Calculated properties

r²SCAN+rVV10 run on Ba5Bi2S2 (130) (space group Cmc21, no. 36) finished: surface energy = 0.42 J/m²
r²SCAN run on NbFeBeAl (space group F-43m), (311) surface, no spin (remark: may be polar) finished: surface energy = 2.83 J/m²